Ba₄Au₂S₄BrCl (#10); HSE06 hybrid DFT (remark: doubtful: it includes the strain energy of another functional's geometry); energy of mixing from Ba2AuS2Br and Ba2AuS2Cl in the R-3m structure 20.37 meV/atom